| compound | space group | functional | bulk modulus [GPa] |
|---|---|---|---|
| LiYAuTl | F-43m | PBEsol | 80 |
| orthorhombic ordered YTe1.25Se0.75 | Fmm2, No. 42 | PBEsol | 71 |